PBEsol with a finer k-mesh on r²SCAN+rVV10 geometries predicts that (001)-oriented polar orthorhombic Hf₀.₅Zr₀.₅O₂ (space group Pca2_1) between short-circuited (110)-oriented molybdenum electrodes (8 cation planes thick, ordered alloy, bcc Mo strained to fit the film, abrupt single-domain model, polarization counted from cubic fluorite, with 1/6 O removed for each outermost cation at its top interface, at the bottom electrode) (remark: the same calculation in r2SCAN+rVV10 missed its lab check; includes any change in the interface's bonding) has a change in the interfacial barrier E_C − E_F on ferroelectric switching (P away from minus toward the electrode) of 0.21 eV.
ωB97X-D3(BJ) predicts that the gas-phase addition RuOF4 + H2 → RuH(OH)F4 (remark: spin-contaminated) has a ΔS‡ (298 K, 1 bar, singlet path, vs. separated reactants) of -114.8 J/(mol K) and a zero-point vibrational energy contribution to the enthalpy of activation from separated reactants along the singlet path of 9.6 kJ/mol.
r²SCAN predicts that monoclinic Hf₀.₅Zr₀.₅O₂ (P21/c) alloyed with Si at 6.25% of the metal sites (clamped to the polar phase's (111) plane at -3% biaxial strain, in its own lowest orientation, one quasi-random Hf15Zr15Si2O64 cell) (remark: not checked against measurements; the monoclinic phase is strongly distorted) has a smallest pseudocubic lattice constant of 5.019 Å, a b_pc (a_pc ≤ b_pc ≤ c_pc) of 5.144 Å and a longest pseudocubic axis of 5.361 Å.
harmonic transition-state theory on optB88-vdW//rev-vdW-DF2 predicts that the reaction HF* → F* + H* on Cu(111) (remark: the same calculation in rev-vdW-DF2 missed its lab check on barriers) has a lg(k_fwd/s⁻¹) at 200 °C of 3.9, a lg(k_fwd/s⁻¹) at 300 °C of 5.3, a lg(k_fwd/s⁻¹) at 400 °C of 6.2, a log10 of the site-normalized backward rate constant in s⁻¹ at unit coverages, 300 °C of 4.7 and a log10 of the fraction of gas-phase collisions with the surface that lead to reaction at 300 °C of -6.7.
r²SCAN+rVV10 gives an N atom (in C6H14NSi; bonded to 2 C and Si) of reacted SiH3(NiPr2) (split into C6H14NSi (on O and Ru) and 3 × H (on Ru)) on Ru(0001), with a quarter layer of O in hcp hollows (2×2) (coverage 0.99 per nm²) (remark: other products may be lower) a minimum N–C bond length of 1.47 Å, a longest N–C bond length of 1.48 Å, a d_N-Si of 1.70 Å and a perpendicular height above the outermost heavy atom of the adsorbate-free substrate of 2.2 Å.
a mean-field microkinetic model on rev-vdW-DF2 (worse than guessing on published processes) gives thermal ALD of NbSi2 on Si-terminated NbSi2(10-12) from NbI5, then SiH2I2 (doses: 10 Pa for 2 s then 100 Pa for 10 s, with 5 s purges) (remark: this model missed its lab check; saturation is unsure, as dense layers rebuild the surface; rests on which adsorbates are assumed to crowd each other; the precursor would condense; by-products leave only because the model's crowding weakens their binding; near this end, the outcome rests on a by-product's vapour pressure, which is very unsure; near this end, growth may be false, as a reactant would probably just condense) an ALD window start temperature (temperature scan 50 to 400 °C) of 100 °C.
B2GP-PLYP-D3(BJ)//ωB97X-D3(BJ) predicts that gaseous Cu(dmap)2 (name: bis(1-dimethylamino-2-propoxo)copper) (remark: not checked against measurements; the double hybrid and the other functionals disagree; an electronic state is unsure) has a VDE of the anion after isomerisation of 3.64 eV.
r²SCAN-D4//ωB97X-D3(BJ) gives the gas-phase dissociative ionization e⁻ + CoCp(CNMe) → CoCp + CNMe⁺ + 2 e⁻ (CNMe: methyl isocyanide) (remark: not checked against measurements) a minimum energy thermochemically required for the reaction at 0 K of 13.60 eV.
HSE06-D3(BJ)//r²SCAN+rVV10 gives the reaction Zr* + F* + Hdmae(g) → Zr(dmae)* + HF(g) (dmae = 2-dimethylaminoethoxide) at a top Zr atom (originally bonded to 6 F) on β-ZrF₄ (100) facet (1.54 nm² cell) (remark: not checked against measurements) a reaction energy of the ligand's uptake of -1.07 eV.
CCSD(T)//ωB97X-D3(BJ) gives F⁻ formation from gaseous MnF₂ by electron-induced ion-pair dissociation, leaving MnF⁺ (remark: not checked against measurements) a minimum energy thermochemically required for the reaction at 0 K of 10.30 eV.
r²SCAN predicts that an O atom (bonded to 1 In and 3 Zn; 2.84 Å from the defect) at an O vacancy holding one H (charge +1; as H on metal; the missing O was bonded to 1 In, 1 Ga and 2 Zn; nearest metals Ga at 1.7 Å, In at 2.2 Å, Zn at 2.9 Å, Zn at 3.0 Å and Zn at 3.0 Å) in amorphous In-Ga-Zn-O (In:Ga:Zn = 3:1:2) (remark: such values missed their lab check; a learned potential made the glass; includes a lasting rearrangement of the glass) has a C_Q(¹⁷O) of -3.30 MHz and an EFG asymmetry parameter η of 0.28.
RPBE on rescaled r²SCAN geometries gives a free-standing 2.1 nm diameter [111] nanowire of Al (space group Fm-3m) (151 atoms per repeat, 300 K, current along the wire) (remark: not checked against measurements; the k-mesh may miscount a channel) a G_ball of 37.6 G₀, a ballistic conductance per unit cross-sectional area of 0.810 ×10¹⁵ S/m², a bulk-normalized ballistic conductance per area of 0.555 and a fraction of bulk conductivity at the same constant scattering time of 0.291.